Calculated properties

* BaBO3 in #1: evGW0@r2SCAN calculated Eg 6.08 eV